First-principles data

crystal & case & functional & remark & Et − Ev (+1/-1), a-Al₂O₃ [eV] & thermodynamic transition level (+1/-1), energy below the conduction band minimum of amorphous Al₂O₃ [eV] & Et − Ev (+1/-1), a-SiO₂ [eV] & thermodynamic transition level (+1/-1), energy below the conduction band minimum of amorphous SiO₂ [eV] \\
\hline
hydrogen interstitial near the heterointerface of an amorphous Al₂O₃ film on amorphous SiO₂ & 5.1 Å into the amorphous SiO2 from interface 1, bonded to 1 O at charge +1, bonded to 1 Si at charge -1 & HSE & one site in one model; its depth differs with its charge; this method missed its lab check & 3.74 & 1.70 & 4.25 & 3.22 \\